Relaxed structures from a DFT study of Mn in place of Ti paired with a vacancy of O at the head-to-tail 90° domain wall on (101) in tetragonal PbTiO3

They can include metastable forms and reference structures, such as a clean host or a free molecule. Learned potentials proposed many of the starting structures, and made any amorphous part.

The defect with the wall at one place (MnO155Pb52Ti51, net moment 5 μB), relaxed in r2SCAN+rVV10:
259
Lattice="5.7218 7.7498 0 -5.7218 7.7498 0 3.1135 -0.0001 37.0891" pbc="T T T"
O 1.298 1.938 0.4
O 1.298 5.813 0.4
O 1.298 9.688 0.4
O 1.297 13.563 0.399
O -1.554 5.813 0.456
O 4.168 5.813 0.458
O -1.554 9.688 0.457
O 4.168 9.688 0.457
O -0.097 3.876 1.825
O -0.097 7.75 1.825
O 5.626 7.751 1.825
O -0.096 11.625 1.825
Ti -0.296 1.938 2.064
Ti -0.297 5.813 2.064
Ti -0.296 9.688 2.064
Ti -0.296 13.563 2.063
Pb 2.459 3.876 2.184
Pb -3.261 7.752 2.184
Pb 2.459 7.75 2.184
Pb 2.461 11.625 2.184
O 1.255 13.563 3.249
O 1.253 1.939 3.252
O -1.608 5.813 3.27
O 1.252 5.813 3.253
O 4.117 5.813 3.272
O -1.606 9.69 3.271
O 1.253 9.687 3.252
O 4.116 9.686 3.271
O 2.576 3.877 4.671
O 2.576 7.749 4.671
O -3.146 7.752 4.67
O 2.576 11.624 4.67
Ti -3.401 5.813 4.918
Ti 2.316 5.813 4.923
Ti -3.403 9.689 4.922
Ti 2.318 9.687 4.922
Pb -0.663 3.874 5.026
Pb -0.663 7.752 5.026
Pb 5.058 7.75 5.023
Pb -0.664 11.626 5.023
O 1.018 1.938 6.114
O -1.835 5.813 6.103
O 1.017 5.813 6.116
O 3.882 5.813 6.111
O -1.837 9.688 6.108
O 1.018 9.688 6.114
O 3.885 9.688 6.108
O 1.018 13.563 6.107
O -0.523 3.875 7.531
O -0.523 7.751 7.531
O 5.201 7.751 7.532
O -0.521 11.625 7.532
Ti -0.786 5.813 7.774
Ti 4.93 5.813 7.776
Ti -0.789 9.692 7.778
Ti 4.933 9.684 7.778
Pb 1.952 3.882 7.894
Pb 1.952 7.745 7.894
Pb -3.768 7.755 7.873
Pb 1.954 11.621 7.873
O 0.795 13.563 8.938
O 0.789 1.947 8.96
O -2.089 5.813 8.96
O 0.79 5.813 8.964
O 3.648 5.813 8.986
O -2.087 9.689 8.973
O 0.789 9.679 8.96
O 3.635 9.687 8.973
O 2.104 3.88 10.397
O 2.104 7.747 10.397
O -3.624 7.755 10.373
O 2.098 11.621 10.373
Ti 1.849 1.934 10.622
Ti 1.834 5.813 10.648
Ti 1.849 9.692 10.622
Ti 1.826 13.563 10.6
Pb -1.14 3.853 10.72
Pb -1.14 7.773 10.72
Pb 4.58 7.727 10.78
Pb -1.142 11.65 10.78
O 0.554 1.966 11.831
O -2.319 5.813 11.782
O 0.529 5.813 11.829
O -2.307 9.69 11.817
O 0.554 9.66 11.831
O 3.415 9.686 11.817
O 0.53 13.563 11.787
O 3.397 5.813 11.859
O -0.998 3.888 13.21
O -0.998 7.739 13.21
O 4.709 7.76 13.265
O -1.013 11.616 13.265
Ti -1.313 5.813 13.412
Pb 1.505 3.779 13.527
Pb 1.505 7.847 13.527
Ti -1.245 9.677 13.504
Ti 4.476 9.699 13.504
Ti 4.438 5.813 13.571
Pb -4.236 7.736 13.616
Pb 1.486 11.64 13.616
O -2.597 5.813 14.617
O 0.317 13.563 14.627
O 0.329 2.007 14.667
O 0.272 5.813 14.671
O 0.329 9.619 14.667
O -2.571 9.697 14.676
O 3.151 9.679 14.676
O 3.169 5.813 14.806
O -4.113 7.764 16.041
O 1.608 11.612 16.041
Ti 1.337 5.813 16.114
O 1.781 3.946 16.188
O 1.782 7.68 16.188
Ti 1.485 13.563 16.34
Ti 1.548 1.974 16.366
Ti 1.548 9.652 16.366
Pb -1.489 3.894 16.515
Pb -1.489 7.732 16.514
Pb 4.445 7.891 16.488
Pb -1.276 11.486 16.488
O 0.147 1.955 17.518
O -2.733 5.813 17.481
O 0.208 5.813 17.535
O -2.695 9.618 17.473
O 0.147 9.672 17.518
O 3.027 9.758 17.473
O 0.097 13.563 17.462
O 4.346 3.799 18.846
O 4.347 7.827 18.847
O -1.278 3.89 18.913
O -1.277 7.737 18.913
Ti -1.101 5.813 19.221
Ti -1.155 9.688 19.228
Ti 4.567 9.688 19.229
Mn 4.676 5.813 19.259
Pb 1.831 3.852 19.384
Pb -3.965 7.68 19.409
Pb 1.83 7.774 19.384
Pb 1.758 11.695 19.409
O 3.061 1.932 20.403
O -2.58 5.813 20.412
O 0.205 5.813 20.418
O 2.953 5.813 20.389
O 5.931 9.65 20.384
O 0.209 9.726 20.384
O 3.06 9.695 20.403
O 0.464 13.564 20.55
O 1.708 3.862 21.811
O 1.708 7.764 21.811
O 7.507 7.772 21.854
O 1.785 11.604 21.854
Ti 1.991 5.813 22.03
Ti 1.977 1.945 22.102
Ti 1.977 9.681 22.102
Ti 1.942 13.563 22.06
Pb -0.797 3.903 22.195
Pb -0.797 7.723 22.195
Pb 4.968 7.718 22.186
Pb -0.754 11.657 22.187
O 0.395 5.813 23.248
O 3.299 5.813 23.237
O 3.291 1.972 23.278
O 6.166 5.813 23.307
O 0.414 9.703 23.26
O 3.29 9.654 23.279
O 6.136 9.673 23.26
O 3.298 13.563 23.264
O 4.817 3.884 24.682
O 4.817 7.742 24.682
O -0.912 7.758 24.676
O 4.81 11.618 24.676
Ti -0.652 5.813 24.907
Ti -0.65 9.694 24.927
Ti 5.071 9.681 24.927
Pb 2.33 3.884 25.037
Ti 5.077 5.813 24.951
Pb -3.386 7.736 25.033
Pb 2.33 7.742 25.037
Pb 2.336 11.639 25.033
O 3.5 1.946 26.11
O 0.642 5.813 26.112
O 3.495 5.813 26.112
O 6.371 5.813 26.15
O 0.646 9.686 26.123
O 3.5 9.68 26.11
O 6.368 9.689 26.123
O 3.493 13.563 26.106
O 2.183 3.878 27.535
O 2.183 7.748 27.535
O 7.911 7.752 27.538
O 2.189 11.624 27.538
Ti 2.451 1.938 27.778
Ti 2.448 5.813 27.787
Ti 2.451 9.688 27.778
Ti 2.448 13.563 27.782
Pb -0.29 3.877 27.886
Pb -0.29 7.749 27.886
Pb 5.434 7.755 27.897
Pb -0.288 11.621 27.897
O 3.747 1.941 28.975
O 0.873 5.813 28.963
O 3.747 5.813 28.978
O 6.601 5.813 28.972
O 0.875 9.687 28.964
O 3.747 9.685 28.975
O 6.596 9.689 28.964
O 3.749 13.563 28.974
O 5.288 3.875 30.394
O -0.436 7.75 30.39
O 5.288 7.751 30.394
O 5.285 11.626 30.39
Ti -0.174 5.813 30.636
Ti 5.551 5.813 30.639
Ti -0.171 9.686 30.636
Ti 5.55 9.69 30.636
Pb 2.813 3.874 30.745
Pb -2.909 7.751 30.742
Pb 2.813 7.752 30.745
Pb 2.812 11.625 30.742
O 3.974 1.938 31.819
O 1.128 5.813 31.828
O 3.974 5.813 31.821
O 6.851 5.813 31.833
O 1.129 9.686 31.829
O 3.974 9.688 31.819
O 6.851 9.69 31.829
O 3.972 13.563 31.818
O 2.663 3.876 33.245
O 2.663 7.75 33.245
O 8.384 7.751 33.245
O 2.663 11.625 33.245
Ti 2.913 1.938 33.49
Ti 2.913 5.813 33.49
Ti 2.913 9.688 33.49
Ti 2.911 13.563 33.489
Pb 0.182 3.876 33.592
Pb 0.182 7.75 33.592
Pb 5.904 7.751 33.593
Pb 0.182 11.625 33.593
O 4.22 1.938 34.687
O 1.342 5.813 34.668
O 4.22 5.813 34.688
O 7.065 5.813 34.669
O 1.343 9.688 34.668
O 4.22 9.688 34.687
O 7.064 9.688 34.668
O 4.219 13.563 34.686
O 5.74 3.875 36.079
O 0.018 7.75 36.078
O 5.74 7.75 36.079
O 5.74 11.625 36.078
Ti 0.203 5.813 36.341
Ti 5.924 5.813 36.341
Ti 0.203 9.688 36.341
Ti 5.925 9.688 36.341
Pb 3.187 3.875 36.414
Pb -2.534 7.75 36.414
Pb 3.187 7.75 36.414
Pb 3.188 11.625 36.414
